First-principles data

Crystal	Method	Remark	Result
cubic HfO2 (110)/orthorhombic MoO3 (100)	r²SCAN+rVV10 with HSE06 band edges	-	valence offset (film less substrate) 2.19 eV; conduction offset (film less substrate) 4.42 eV
Im-3m Mo(110) on I4122 CdAs2(110)	r²SCAN+rVV10 with HSE06 band edges	this method failed a lab check: a barrier's change between two metals on one substrate	electron barrier 0.224 eV; hole barrier 0.686 eV
orthorhombic GeS (100) covered by loellingite FeAs2 (010)	r²SCAN+rVV10	-	work of separation 0.420 J/m²; shortest distance across 2.81 Å; interface dipole 0.344 eV
P42/mnm NiF2(110) on Fd-3m Si(110), fit 2	r²SCAN+rVV10	-	work of separation 1.43 J/m²; shortest distance across 1.73 Å; interface dipole 0.786 eV
tetragonal WSi2 (101)/monoclinic As2Se3 (010) stack	r²SCAN+rVV10 with HSE06 band edges	this method failed a lab check: a barrier's change between two metals on one substrate	electron barrier 1.01 eV; hole barrier 0.956 eV
rhombohedral InBO3 (10-14) covered by face-centered cubic Pt (111)	r²SCAN+rVV10	this method failed a lab check: work of separation	work of separation 1.23 J/m²
C2/m HgCdO2(100) on Pmn21 Cu2HgSiSe4(110)	r²SCAN+rVV10 with HSE06 band edges	-	valence offset (film less substrate) -1.19 eV; conduction offset (film less substrate) -0.383 eV
Ca (111) on TaN-terminated Ta2N (−12−11)	r²SCAN+rVV10	-	work of separation 2.08 J/m²; work of adhesion (at most twice the metal's surface energy) 1.12 J/m²; contact angle 0 degrees; spacing 2.58 Å
orthorhombic TiSi (210) covered by orthorhombic NbB (010)	r²SCAN+rVV10	-	work of separation 3.82 J/m²; shortest distance across 2.30 Å; contact potential -0.564 eV
tetragonal Ba2PbO4 (001)/cubic RbAu (110)	r²SCAN+rVV10 with HSE06 band edges	-	valence offset (film less substrate) -2.20 eV; conduction offset (film less substrate) 0.0295 eV
CuAu-type NbIr (101) covered by face-centered cubic Pt (111)	r²SCAN+rVV10	-	work of separation 5.44 J/m²; shortest distance across 2.71 Å; contact potential 1.43 eV
tetragonal BiOF (001) covered by face-centered cubic Pt (100)	r²SCAN+rVV10	-	shortest distance across 2.38 Å; interface dipole 0.927 eV
γ-KNO3 (11-20) covered by hexagonal Ru (0001)	r²SCAN+rVV10	-	shortest distance across 2.15 Å; interface dipole 2.00 eV
bilayer with WSe2 on top of HfS3	HSE06 with r²SCAN's spin-orbit shift	-	computed lower sheet's gap 1.94 eV; computed upper sheet's gap 1.72 eV
bilayer with MoxW1−xTe2 (x = 0.75) on top of PtSTe	r²SCAN+rVV10 with HSE06 band edges	-	electron barrier from the lower sheet into the upper 0.0184 eV
bilayer with ZrS3 on top of ZrS2	r²SCAN+rVV10	-	binding energy 14.8 meV/Å²; spacing 3.37 Å; interface dipole -0.0975 eV